DFT results

clean RuAl(110), surface Ru atom (bonded to 2 H, 6 Al and 4 Ru; 0.1 Å above the adsorbate-free surface's top heavy atom; one of 3 alike) beside reacted trisilylamine (split into H4NSi3 (on Al and Ru) and 5 × H (on Ru)), adsorption density 1.00 nm⁻² | RPBE ΔSCF on r2SCAN+rVV10 geometries (remark: its lab check passed, but had no case like this; other products may be lower) | Ru 3d5/2 CLS relative to the substrate component 0.05 eV